We ran DFT-PBEsol on a neutral calcium-site vacancy (VCa) in CaMg11Pd [C2/m] (52-atom supercell) and found that its mean density of states in a window of roughly ±0.4 eV centred on E_F is 0.481 states/eV per atom.